Li3Ag3H5Br (P3m1) was studied in SevenNet-l3i5 (machine-learned potential) (remark: doubtful: it relaxed to a cell whose proportions differ from the given one's by over 8%; without LO-TO splitting), where its highest Γ-point phonon frequency equals 1020 cm⁻¹.